clean (100) surface of TiN, reaction [CH3O]* + Ru(EtCp)(dmpd) → dmpd* + [CH3O]Ru(EtCp) (Ru(EtCp)(dmpd) = (2,4-dimethylpentadienyl)(ethylcyclopentadienyl)ruthenium) at a full inhibitor layer of trimethoxy(propyl)silane (bound by Si(nPr)(OMe)3 → SiC5H13O2* + CH3O*; 1.7 per nm²), 1.78 nm² slab cell, gas phase at 10 Pa; transition-state theory on r2SCAN+rVV10 (remark: not checked against measurements; from a constrained structure, not a true saddle; its electronic state is in doubt; with estimated vibrations); log10 of the prefactor of the reaction from the adsorbed state in s⁻¹ (250 °C) 13.6; log10 of the rate constant of the reaction from the adsorbed state in s⁻¹ (250 °C) -34.8
indium zinc oxide (amorphous, 1 In per 3 Zn), O atom (neighbours Zn at 1.95 Å (which has 3 O), Zn at 1.98 Å (4 O), Zn at 2.10 Å (3 O), In at 2.22 Å (6 O), Zn at 2.41 Å (4 O); 2.23 Å from the defect) at an O vacancy holding one H (charge -1; as H on metal; the missing O was bonded to 4 Zn; nearest metals Zn at 1.3 Å, Zn at 1.7 Å, Zn at 1.7 Å, Zn at 2.8 Å and In at 3.3 Å); r²SCAN (remark: not checked against measurements; a learned potential made the glass; it may ionize in a larger cell; metals trap two of the electrons, and in HSE06 such forms are almost never as stable as charge +1; includes a lasting rearrangement of the glass; without the cell's charged background, about 0.2 eV higher per unit of positive charge; with the core hole its sign may differ); initial-state O 1s binding-energy shift (relative to its element's mean in the defect-free film) -0.22 eV; initial-state O 1s binding-energy shift (relative to the same atom without the defect) -0.45 eV
anatase TiO₂ co-doped with 2 Sc and 1 W on Ti sites per 8 formula units, lowest-energy arrangement identified, zero stress, space group Cm (No. 8); r2SCAN+rVV10 (remark: not checked against measurements); largest displacement of O from its ideal site 0.15 Å
amorphous Al₂O₃ with 7.2 OH/nm², GaCl3 adsorbed, lateral cell area: 1.11 nm²; optB88-vdW//r2SCAN+rVV10 (remark: not checked against measurements; includes a surface proton's move; one patch of a glass that a learned potential made; the slab has a lower form); molecular adsorption energy (negative if bound) -2.04 eV
gas-phase reaction Si(OMe)4 + H2O → Si(OH)(OMe)3 + MeOH; transition-state theory on CCSD(T)//PBE0-D3(BJ) (remark: not checked against measurements; the barrier from the reactants' complex may be much higher); log10 of the rate per molecule in s⁻¹ under 100 Pa of the co-reactant (200 °C) -9.0; log10 of the rate per molecule in s⁻¹ under 100 Pa of the co-reactant (300 °C) -7.0; log10 of the rate per molecule in s⁻¹ under 100 Pa of the co-reactant (400 °C) -5.6
bare Cu(111) surface, reaction [CHO2]* + HfCp(NMe2)3 → NMe2* + [CHO2]Hf(C5H5)(NMe2)2* (HfCp(NMe2)3 = (cyclopentadienyl)tris(dimethylamido)hafnium) at a full inhibitor layer of HCOOH (bound by HCOOH → CHO2* + ½ H2; 6.7 per nm²), less one molecule per cell,, lateral cell area: 1.48 nm²; r2SCAN+rVV10 (remark: an unconfirmed saddle); reacting Hf-O distance at the transition state 2.06 Å; reacting Hf-N distance at the transition state 3.33 Å; reacting N-Cu distance at the transition state 1.98 Å
polar orthorhombic (Pca21) HfO2 with Mg on 3.12% of the cation sites and compensating vacancies on 1.56% of the O sites, (001) film at +1% biaxial strain, one quasi-random Hf31MgO63 cell; r2SCAN+rVV10; volume per cation site 33.57 Å³; mean polar displacement of the anions from their fluorite sites 0.265 Å; mean in-plane stress (positive if tensile) 4.5 GPa
RuSi in Pm-3m, jump of one host Ru atom into a neighboring Ru vacancy, 2.91 Å jump with fractional vector 1, 0, 0; LAK + a wind-force scattering model (remark: the same calculation in r2SCAN missed its lab check; its sign is often wrong in transition metals); electron-wind coefficient K, the wind's effective charge times the resistivity (negative if pushed along the electron flow) (current along the jump) -419 μΩ cm
an isolated pair of neutral Mn and Zr atoms, lowest electronic state found, relative to the separate atoms; scalar-relativistic ωB97M-V (remark: not checked against measurements); interaction energy (0.25 Å apart) 10241.6 eV; interaction energy (0.3 Å apart) 6782.8 eV; interaction energy (0.35 Å apart) 4505.0 eV; interaction energy (0.4 Å apart) 3122.9 eV; interaction energy (0.45 Å apart) 2243.0 eV; interaction energy (0.5 Å apart) 1641.9 eV
NH₂/H-terminated AlN(101̄0), with one NH₂ per surface Al and one H per surface N, reaction N-H* + AlCl3 → N-AlCl2* + HCl (first ligand exchange), 0.93 nm² slab cell; RPBE//r2SCAN+rVV10 (remark: not checked against measurements); adsorption energy before reaction (negative if bound) -0.85 eV; reaction energy (from the separated reactants to the separated products) -0.35 eV; reaction energy (from the separated reactants to the separated products, at the best site found) -0.44 eV; reaction energy (from the separated reactants to the adsorbed products, before desorption) -0.92 eV; desorption energy of the gaseous product 0.57 eV
Gd-substituted polar orthorhombic Hf₀.₅Zr₀.₅O₂ with Gd on 6.25% of cation sites and 1.56% of the O sites vacant to compensate it, (001) thin film, in-plane biaxial strain -1%, one Hf₁₅Zr₁₅Gd₂O₆₃ quasirandom supercell, homogeneous ferroelectric switching with the path passing through the tetragonal polymorph; r²SCAN (remark: not checked against measurements); switching barrier 48.8 meV per formula unit; energy of the reversed state relative to the start, with the dopants left in place 22.4 meV per formula unit; spontaneous polarization (half the charge switched along c) 49.7 μC/cm²
gaseous TaEtCl4, name: tetrachloro(ethyl)tantalum; ωB97X-D3(BJ); largest Cl-Ta-Cl angle 171 degrees